Calculated properties

## zinc-blende InP (space group F-43m, no. 216), neutral P_{In}, in the indium-rich limit, using a cell of 32 atoms
rVV10 results
remark: doubtful: it includes the strain energy of another functional's geometry
formation energy: 2.38 eV